DFT results

Crystal  Space group  System  experiment  Theory  Remark  Result
In₄Al₂N₅P  No. 8  -  -  PET-OMAD-S (machine-learned potential)  -  ΘD (elastic) 417.6 K
MgZn2Te3  P3m1  +0.8% biaxial strain in the (11-20) plane  -  DFT-PBEsol  -  computed band gap 1.2 eV
CrF₃  No. 167  -  ordered moment 3 μB (for Cr, 4.2 K)  DFT-PBEsol  -  largest on-site spin moment 2.718 μB
ordered Ta₀.₅Nb₀.₅N  No. 44  -  -  PET-OMat-S (machine-learned potential)  without LO-TO splitting  highest optical phonon frequency at Γ 572 cm^-1
NaCl-type TlI  -  +1% equibiaxial strain in (001), other strain components zero  unstrained TlI (CsCl type, Pm-3m): zone-centre TO phonon 52 cm⁻¹  DFT-PBE  without LO-TO splitting  highest optical phonon frequency at Γ 41 cm^-1
Cs2PdI6  I4/mmm  +1% biaxial strain in the (001) plane  -  DFT-PBEsol  -  lowest ω_opt(Γ) (< 0 if imaginary) 13.89 cm^-1
Mg₂ZnO₃  No. 164  +1% equibiaxial strain in (112̄0), other strain components zero  -  HSE06@PBE  -  computed lowest direct band-gap energy E_dir 4.884 eV
cubic BaF2  Fm-3m  -  a = 6.199 Å (fluorite)  DFT-PBE  doubtful  a-axis length 6.283 Å
Sr₃Hg₃As₂P  No. 174  -  -  DFT-PBE  -  electronic DOS in a window of about ±0.2 eV centered on the Fermi energy 0.380 states/eV per atom
ordered Sn₀.₅GeSi₁.₅N₄  No. 5  -2% isotropic strain within the (001) plane  -  DFT-PBEsol  -  longest Sn–X distance (X = first-shell neighbor) 1.982 Å; strain perpendicular to the (001) plane 1.251 %
ordered Hf₀.₅Ti₀.₅SiO₄  No. 119  -  -  DFT-PBE  -  mh* (harmonic average over directions) 2.133 m_0
BN  No. 216  -0.8% isotropic strain within the (001) plane  unstrained BN (zincblende, F-43m): band gap 6.4 eV (300 K, indirect)  HSEsol  -  computed band gap 5.6 eV
TiVO₃  No. 148  +1% isotropic strain within the (112̄0) plane  -  PET-OMat-S (machine-learned potential)  -  energy difference ΔE with respect to the unstrained lattice 1.630 meV/atom; mean in-plane stress (negative in compression) 2.391 GPa
cubic ZrO₂  No. 225  -  band gap 5.8 eV (cubic fluorite, indirect)  GW (G0W0@PBE)  -  computed band gap 4.7 eV
TlAlH₄  No. 140  +4.5% isotropic strain within the (001) plane  -  GLLB-SC  -  mh* (harmonic average over directions) 0.501 m_0
ordered Ba₀.₅Sr₀.₅HfO₃  No. 123  -  -  DFT (r2SCAN)  -  computed band gap 4.1 eV
GeZrO₃  No. 87  external pressure of 0.5 GPa  -  DFT (LDA)  -  computed band gap 1.7 eV
ordered AlSb₀.₅As₀.₅  No. 115  -  -  PET-OMat-S (machine-learned potential)  -  lowest ω_opt(Γ) (< 0 if imaginary) 78.00 cm^-1
Cu₂ZnSnO₄  No. 164  +0.75% isotropic strain within the (0001) plane  -  DFT-PBEsol  -  strain perpendicular to the (0001) plane -0.518 %
ordered In₀.₂₅Ga₀.₅Al₀.₂₅Sb  No. 160  uniaxially strained by -3% along [112̄0]  -  DFT-PBEsol  -  atomic volume 30 A^3/atom
B₄Al₄N₅P₃  No. 6  -  -  RPBE  doubtful: it includes the strain energy of another functional's geometry  E_f -0.5 eV per atom
WN₂  No. 194  -  -  DFT-PBE  without LO-TO splitting  highest optical phonon frequency at Γ 1095 cm^-1
Cs₂SnBrClI₄  No. 107  -  -  PET-MAD-S 1.6 (machine-learned potential)  -  E_f -1.4 eV per atom
Sb₂OSeTe  No. 160  -  -  PBE+D3  doubtful: it includes the strain energy of another functional's geometry  E_f -0.3 eV per atom